Simulation summary

BeSeTe₂Zn₂(112̄0) slab in P3m1, 6.1 Å film | BEEF-vdW | ionization potential: 5.76 eV
K₃NaSn₂Zn₂ in Pm, V_K× (site 3 of 3), 32-atom cell, from the pure elements | vdW-DF2 (remark: doubtful: it includes the strain energy of another functional's geometry) | formation energy: 0.84 eV